Computed values

At the RPBE on rescaled r2SCAN geometries level, an isolated 1.15 nm thick (111) slab of Al (Fm-3m) (5 atomic planes, ordered array of 7.3 O adatoms per nm² on the upper surface, at 300 K, current flow in the [10-1] direction) (remark: not checked against measurements) shows a ballistic conductance per width of 12.9 G₀/nm, a ballistic conductance per cross-sectional area of 0.854 ×10¹⁵ S/m², a ratio to the bulk's ballistic conductance per area of 0.592, a ratio to the bulk's conductivity (at the same constant relaxation time) of 0.345 and a ratio to the clean film's ballistic conductance (along the same crystal direction) of 0.638.
At the PBEsol on rescaled r2SCAN geometries level, an isolated 1.17 nm thick (001) slab of MoSi₂ (I4/mmm) (9 atomic layers, Si termination top and bottom, bulk-truncated d12(Si–Mo) = 1.29 Å, ordered Cl adatoms (9.7 nm⁻²) on the top face only, 300 K, I ∥ [010]) (remark: not checked against measurements; the adsorbed atoms are so close that they probably repel and overlap) shows a ballistic conductance per width (Fermi level shifted by -0.2 eV) of 6.17 G₀/nm, a ballistic conductance per width (Fermi level shifted by -0.1 eV) of 5.53 G₀/nm, a ballistic conductance per width (Fermi level shifted by +0.1 eV) of 6.01 G₀/nm and a ballistic conductance per width (Fermi level shifted by +0.2 eV) of 6.18 G₀/nm.
At the RPBE on rescaled r2SCAN geometries level, an isolated 0.42 nm thick (0001) slab of VSi₂ (P6₂22) (number of atomic layers: 2, T: 300 K, transport axis: [10-10]) (remark: not checked against measurements) shows a ballistic conductance per width (Fermi level shifted by -0.2 eV) of 2.62 G₀/nm, a ballistic conductance per width (Fermi level shifted by -0.1 eV) of 1.87 G₀/nm, a ballistic conductance per width (Fermi level shifted by +0.1 eV) of 2.16 G₀/nm and a ballistic conductance per width (Fermi level shifted by +0.2 eV) of 2.70 G₀/nm.
According to RPBE on rescaled r2SCAN geometries, an isolated 0.78 nm thick (001) slab of WSi₂ (I4/mmm) ([110] transport at 300 K, 6 atomic layers, two Si-terminated surfaces with an as-cut outer Si–W interlayer distance of 1.29 Å) (remark: not checked against measurements) has a ballistic conductance per width (Fermi level shifted by -0.2 eV) of 7.26 G₀/nm, a ballistic conductance per width (Fermi level shifted by -0.1 eV) of 5.40 G₀/nm, a ballistic conductance per width (Fermi level shifted by +0.1 eV) of 6.74 G₀/nm and a ballistic conductance per width (Fermi level shifted by +0.2 eV) of 6.77 G₀/nm.
At the r2SCAN level, a free-standing 1.67 nm thick (001) film of NiSi (Pnma) (24 atomic layers, both faces Si-terminated and cut 0.59 Å above the next Ni layer, 300 K, current along [100]) (remark: not checked against measurements; a slightly lower magnetic state may exist) shows a ballistic conductance per width (Fermi level shifted by -0.2 eV) of 9.58 G₀/nm, a ballistic conductance per width (Fermi level shifted by -0.1 eV) of 10.6 G₀/nm, a ballistic conductance per width (Fermi level shifted by +0.1 eV) of 10.3 G₀/nm and a ballistic conductance per width (Fermi level shifted by +0.2 eV) of 11.8 G₀/nm.
At the RPBE on rescaled r2SCAN geometries level, an isolated 0.66 nm thick (111) slab of Rh (Fm-3m) (3 atomic planes, ordered array of 8 N adatoms per nm² on the upper surface, at 300 K, current flow in the [10-1] direction) (remark: not checked against measurements; functionals differ widely on its moments) shows a ballistic conductance per width (Fermi level shifted by -0.2 eV) of 12.4 G₀/nm, a ballistic conductance per width (Fermi level shifted by -0.1 eV) of 11.8 G₀/nm, a ballistic conductance per width (Fermi level shifted by +0.1 eV) of 10.5 G₀/nm and a ballistic conductance per width (Fermi level shifted by +0.2 eV) of 11.0 G₀/nm.
At the PBEsol on rescaled r2SCAN geometries level, an isolated 2.33 nm thick (110) slab of AlIr (Pm-3m) (number of atomic layers: 11, T: 300 K, transport axis: [1-10]) (remark: not checked against measurements) shows a ballistic conductance per width of 8.18 G₀/nm, a ballistic conductance per cross-sectional area of 0.272 ×10¹⁵ S/m², a ratio to the bulk's ballistic conductance per area of 0.849 and a ratio to the bulk's conductivity (at the same constant relaxation time) of 0.672.
According to r2SCAN, an isolated 0.9 nm thick (010) slab of PtSi (Pnma) (number of atomic layers: 5, T: 300 K, transport axis: [100]) (remark: not checked against measurements) has a ballistic conductance per width of 4.50 G₀/nm, a ballistic conductance per cross-sectional area of 0.386 ×10¹⁵ S/m², a ratio to the bulk's ballistic conductance per area of 0.846 and a ratio to the bulk's conductivity (at the same constant relaxation time) of 0.549.
At the r2SCAN level, an isolated 1.48 nm thick (100) slab of TiN (Fm-3m) (number of atomic layers: 7, T: 300 K, transport axis: [011]) (remark: not checked against measurements) shows a ballistic conductance per width of 23.8 G₀/nm, a ballistic conductance per cross-sectional area of 1.24 ×10¹⁵ S/m², a ratio to the bulk's ballistic conductance per area of 0.990 and a ratio to the bulk's conductivity (at the same constant relaxation time) of 0.915.
At the r2SCAN level, an isolated 3.03 nm thick (110) slab of Cu (Fm-3m) (number of atomic layers: 24, T: 300 K, transport axis: [1-10]) (remark: not checked against measurements) shows a ballistic conductance per width (Fermi level shifted by -0.2 eV) of 45.7 G₀/nm, a ballistic conductance per width (Fermi level shifted by -0.1 eV) of 45.3 G₀/nm, a ballistic conductance per width (Fermi level shifted by +0.1 eV) of 45.2 G₀/nm and a ballistic conductance per width (Fermi level shifted by +0.2 eV) of 45.5 G₀/nm.
At the PBEsol + non-self-consistent spin-orbit coupling on rescaled r2SCAN geometries level, an isolated 0.59 nm thick (001) slab of NbAs (I4₁md) (asymmetric slab of 4 atomic layers, ordered Cl adlayer (8.3 atoms/nm²) on the Nb-terminated top surface, 300 K, transport along the higher-conductivity in-plane <100> direction) (remark: not checked against measurements) shows a ballistic conductance per width of 5.50 G₀/nm, a ballistic conductance per cross-sectional area of 0.730 ×10¹⁵ S/m², a ratio to the bulk's ballistic conductance per area of 15.7 and a ratio to the bulk's conductivity (at the same constant relaxation time) of 12.0.
At the PBEsol on rescaled r2SCAN geometries level, a free-standing 0.84 nm thick (110) film of RuAl (Pm-3m) (4 atomic layers, 300 K, current along [001]) (remark: not checked against measurements; functionals differ widely on its moments) shows a ballistic conductance per width (Fermi level shifted by -0.2 eV) of 11.8 G₀/nm, a ballistic conductance per width (Fermi level shifted by -0.1 eV) of 11.7 G₀/nm, a ballistic conductance per width (Fermi level shifted by +0.1 eV) of 13.2 G₀/nm and a ballistic conductance per width (Fermi level shifted by +0.2 eV) of 11.9 G₀/nm.
According to PBEsol on rescaled r2SCAN geometries, an isolated 0.89 nm thick (110) slab of Mo (Im-3m) (number of atomic layers: 4, T: 300 K, transport axis: [001]) (remark: not checked against measurements) has a ballistic conductance per width (Fermi level shifted by -0.2 eV) of 18.8 G₀/nm, a ballistic conductance per width (Fermi level shifted by -0.1 eV) of 19.5 G₀/nm, a ballistic conductance per width (Fermi level shifted by +0.1 eV) of 21.4 G₀/nm and a ballistic conductance per width (Fermi level shifted by +0.2 eV) of 22.3 G₀/nm.
At the r2SCAN level, a free-standing 0.72 nm thick (110) film of Al3Sc (Pm-3m) (5 atomic layers, both faces Al-terminated, with 4.2 H atoms/nm² adsorbed in an ordered layer on the top face, 300 K, current along [1-10]) (remark: not checked against measurements) shows a ballistic conductance per width (Fermi level shifted by -0.2 eV) of 6.01 G₀/nm, a ballistic conductance per width (Fermi level shifted by -0.1 eV) of 5.76 G₀/nm, a ballistic conductance per width (Fermi level shifted by +0.1 eV) of 5.23 G₀/nm and a ballistic conductance per width (Fermi level shifted by +0.2 eV) of 4.95 G₀/nm.
At the PBEsol on rescaled r2SCAN geometries level, a free-standing 1.16 nm thick (110) film of Ag (Fm-3m) (8 atomic layers, 300 K, current along [001]) (remark: not checked against measurements) shows a ballistic conductance per width (Fermi level shifted by -0.2 eV) of 11.4 G₀/nm, a ballistic conductance per width (Fermi level shifted by -0.1 eV) of 11.5 G₀/nm, a ballistic conductance per width (Fermi level shifted by +0.1 eV) of 11.5 G₀/nm and a ballistic conductance per width (Fermi level shifted by +0.2 eV) of 11.7 G₀/nm.
At the PBEsol on rescaled r2SCAN geometries level, an isolated 1.17 nm thick (110) slab of Au (Fm-3m) (number of atomic layers: 8, T: 300 K, transport axis: [001]) (remark: not checked against measurements) shows a ballistic conductance per width of 11.0 G₀/nm, a ballistic conductance per cross-sectional area of 0.739 ×10¹⁵ S/m², a ratio to the bulk's ballistic conductance per area of 0.837 and a ratio to the bulk's conductivity (at the same constant relaxation time) of 0.695.